Calculations on ordered NbS0.5Se0.5Te (P3m1) (P3m1 ordering, 27% unlike pairs) with MACE-MPA-0 (machine-learned potential) (remark: doubtful: it includes the strain energy of another functional's geometry) yield a relative energy vs. the P3m1 ordering with 8% heteroatomic pairs of 8.436 meV/atom.